Computed values

* Cd2InN (R-3m, rhombohedral): OFR2 density of states within about 0.2 eV of the Fermi level 0.419 states/eV per atom, mean Fermi velocity 5.057 10⁵ m/s